[DFT (r2SCAN)] Y2PoO2 (I4/mmm): electronic permittivity by r2SCAN = 7.27
[DFT (r2SCAN)] Cs2WO4 (Pnma): electronic permittivity by r2SCAN = 2.66
[DFT (r2SCAN)] MgIn2Se4 (I-4, #82): electronic permittivity by r2SCAN = 6.11
[DFT (r2SCAN)] ZnSc2S4 thiospinel: electronic permittivity by r2SCAN = 6.80
[DFT (r2SCAN)] NaSbAsF7 (P1): electronic permittivity by r2SCAN = 2.31
[DFT (r2SCAN)] H2Si2O3 (P321, #150): electronic permittivity by r2SCAN = 2.18
[DFT (r2SCAN)] LiScTiO4 (P4122, #91): electronic permittivity by r2SCAN = 4.18
[DFT (r2SCAN)] matlockite-type BiOCl: electronic permittivity by r2SCAN = 5.42
[DFT (r2SCAN)] KMg2InCl6 (P4/mmm, #123): electronic permittivity by r2SCAN = 3.19
[DFT (r2SCAN)] Rb3WO4F (P63mc, #186): electronic permittivity by r2SCAN = 2.44
[DFT (r2SCAN)] ordered Mg0.8Zn0.2O (I4/m, #87): electronic permittivity by r2SCAN = 3.31
[DFT (r2SCAN)] CdCl2-type CdBr2: electronic permittivity by r2SCAN = 3.82
[DFT (r2SCAN)] TlZnP3O9 (P-6c2, #188): electronic permittivity by r2SCAN = 2.84
[DFT (r2SCAN)] Sc2O2S (P63/mmc): electronic permittivity by r2SCAN = 5.81
[DFT (r2SCAN)] Hf(HPO3)2 (P21/c): electronic permittivity by r2SCAN = 2.89
[DFT (r2SCAN)] BiAsO4 (I41/a, #88): electronic permittivity by r2SCAN = 4.98